First-principles data

(110)-oriented MgZrPtPd surface [F4̄3m], slab thickness = 13.7 Å | rMS-RPBEl (remark: doubtful) | electronic density of states near the Fermi level (within about 0.2 eV): 0.628 states/eV per atom
LaCoPdP₂ [P4/nmm] | DFT-PBEsol | electronic density of states near the Fermi level (within about 0.2 eV): 0.422 states/eV per atom | arithmetic mean of the Voigt and Reuss shear moduli: 81.12 GPa | VRH Young's modulus: 207.5 GPa | elastic stiffness c11: 250.9 GPa | elastic stiffness c12: 97.85 GPa | elastic stiffness c13: 112.6 GPa
(100)-oriented SrCu₂As₂ surface [P4/nmm], slab thickness = 10.6 Å | optPBE-vdW | electronic density of states near the Fermi level (within about 0.2 eV): 0.333 states/eV per atom
Ca3Zn2Ga [P-3m1], (10-10) surface, 13.3 Å film | DFT-PBEsol | electronic density of states near the Fermi level (within about 0.2 eV): 0.744 states/eV per atom
GdCrO₄, slab cut parallel to the (110) plane, thickness ≈ 10 Å, Se substituted for the outermost O | DFT-HSE06 | electronic density of states near the Fermi level (within about 0.2 eV): 0.164 states/eV per atom | spin polarisation of the electronic states near the Fermi level: 4.71 % | largest local magnetic moment (spin contribution): 6.945 μB
(001)-oriented TaNi surface [P4/nmm], slab thickness = 5.8 Å | r²SCAN+rVV10 | electronic density of states near the Fermi level (within about 0.2 eV): 1.459 states/eV per atom
Mg3Y2 [P4/mmm], (110) surface, 5.3 Å film | DFT-r2SCAN | electronic density of states near the Fermi level (within about 0.2 eV): 0.874 states/eV per atom
TaRhCoZn [F-43m], (110) surface, 6.4 Å film | DFT-PBEsol | electronic density of states near the Fermi level (within about 0.2 eV): 0.691 states/eV per atom | largest local magnetic moment (spin contribution): 0.000 μB
(111)-oriented Y₆Al₂N surface [Fm3̄m], slab thickness = 21.9 Å | DFT (LDA) | electronic density of states near the Fermi level (within about 0.2 eV): 0.865 states/eV per atom
BaCaZn, (100) film, about 14 Å thick (on the ordered crystal's own axes), with Cd for the outermost Ca | HISS+SOC | electronic density of states near the Fermi level (within about 0.2 eV): 0.834 states/eV per atom
BaFeSi₃ [I4mm] | DFT-r2SCAN | electronic density of states near the Fermi level (within about 0.2 eV): 0.767 states/eV per atom
(100)-oriented BaRu₂O₆ surface [Pbam], slab thickness = 12.0 Å | DFT-HSE06 | electronic density of states near the Fermi level (within about 0.2 eV): 0.371 states/eV per atom